HSEsol predicts that ordered PtS1.5Se0.5 [C2/m, #12] has a theoretical minimum direct energy gap of 1.848 eV.
PBEsol predicts that the (110) Ni2La2O5 surface [P42/m, #84] (9.3 Å film) has a theoretical minimum direct energy gap of 0.573 eV.